According to DFT-LDA, Sr₂Ag₆AlGa₃ in P6̄m2, No. 187 (remark: doubtful: it includes the strain energy of another functional's geometry) has a formation energy referenced to the P6/mmm phases of SrAg₃Ga₂ and SrAg₃Al₂ of 0.074 meV per atom. According to DFT-LDA, SrAg₃AlGa in P6₃/mmc, No. 194 (remark: doubtful: it includes the strain energy of another functional's geometry) has a formation energy referenced to the P6/mmm phases of SrAg₃Ga₂ and SrAg₃Al₂ of 2.967 meV per atom.